First-principles data

BiIn3S6 (space group P21/m) by LDA -> calculated band gap 1.4 eV
trigonal Mg1 S3 Sr2 (10-10) surface (space group P-3m1), 10.5 Å thick by HISS -> ionization potential 5.3 eV
monoclinic Hg1 Mg1 Te6 Zn4 (space group Cm) by PET-MAD-S 1.6 (machine-learned potential) -> energy of formation -0.6 eV per atom
orthorhombic ordered Sn0.375Ge0.625 (space group Pmm2), Bi_Sn (site 1 of 3), 1 of 12 replaced by HSE -> density of states within about 0.4 eV of the Fermi level 0.155 states/eV per atom